First-principles data

| Compound | Case | Theory | Remark | Result |
|---|---|---|---|---|
| conversion of Ru(acac)3 adsorbed on Ru(0001) to surface-bound Ru(CH₃C(O)CHC(CH₂)O)(acac)2 plus one hydrogen adatom | acac: acetylacetonate | harmonic transition-state theory on r2SCAN+rVV10//rev-vdW-DF2 | the same calculation in rev-vdW-DF2 missed its lab check on barriers; an adsorbed state has a lower form, perhaps behind a barrier | log10 k_fwd (s⁻¹) at 200 °C 13.0; log10 k_fwd (s⁻¹) at 300 °C 13.1; log10 k_fwd (s⁻¹) at 400 °C 13.1 |
| reaction MoO(Cp)* → MoO* + (Cp)* on Mo(321) | - | harmonic transition-state theory on RPBE//rev-vdW-DF2 | - | log10 k_fwd (s⁻¹) at 200 °C 9.7; log10 k_fwd (s⁻¹) at 300 °C 10.2; log10 k_fwd (s⁻¹) at 400 °C 10.6; base-10 logarithm of the per-site reverse rate constant in s⁻¹ at 300 °C and unit coverages 4.3 |